Calculations on the reaction cyclo[C(CH2CH2)CH(O)CHCHCHCH]* + O* → cyclo[C(CHCH2)CH(O)CHCHCHCH]* + OH* on Ru(10-15) with RPBE//rev-vdW-DF2 (remark: a lower path, on which other bonds change too, may exist) yield an activation barrier from reactants adsorbed at infinite separation of 1.93 eV.
Calculations on oxygen-assisted abstraction NH₃* + O* → NH₂* + OH* on Mo(110) precovered with 10.7 O per nm² (1.12 nm² cell) with optB88-vdW//rev-vdW-DF2 (remark: the same calculation in rev-vdW-DF2 missed its lab check on clean surfaces' barriers; the layer has a lower arrangement that the search missed; the layer rearranges into a higher form than its reference, and a lower one may exist) yield an activation barrier from reactants adsorbed at infinite separation of 1.30 eV, an E_a of the reverse step, with the products adsorbed apart as the reference of 1.05 eV and a difference in gas-referenced transition-state energy between the covered and clean surfaces (covered − clean) of 0.63 eV.